Calculated properties

Calculations on thermal atomic layer deposition of Rh on Rh(211) using [RhCl(PF3)2]2 and HCOOH (doses: 10 Pa for 2 s then 100 Pa for 10 s, with 5 s purges) with a mean-field microkinetic model on rev-vdW-DF2 (worse than guessing on published processes) (remark: this model missed its lab check; every site acts as a step edge in the model; rests on which adsorbates are assumed to crowd each other) yield a lowest temperature of the ALD window (scanned from 50 to 400 °C) of 75 °C and a highest temperature of the ALD window (scanned from 50 to 400 °C) of 300 °C.